DFT results

bixbyite In₂O₃, vacancy–magnesium complex (V_{In}–Mg_{In}), lowest-energy configuration for each charge state by HSE06 (remark: the pair may not be bound; the supercell may bias an open shell's anisotropy; a charge isn't stable at this strain; not checked against measurements) => ΔE_f at +2% biaxial strain in the (001) plane, lowest-energy defect orientation, q = -3, E_F = E_VBM -322 meV